Computed values

Q: What does MACE-MPA-0 (machine-learned potential) give for Mg₃CuO₄ (C2/m) (remark: without LO-TO splitting)?
A: The top zone-centre optical mode is 511 cm⁻¹.